First-principles data

[HSE06 on r2SCAN geometries] InGaZnO4 with an amorphous structure, In atom (bonded to 6 O; 2.83 Å from the defect) at interstitial H (charge -1; as a hydroxyl; nearest metals Zn at 2.5 Å, Zn at 2.6 Å, In at 2.6 Å, In at 2.8 Å and Ga at 2.9 Å) (remark: such values missed their lab check, which had only other elements; a learned potential made the glass; metals trap two of the electrons, and in HSE06 such forms are almost never as stable as charge +1; includes a lasting rearrangement of the glass): QCC C_Q for In-115 = -189 MHz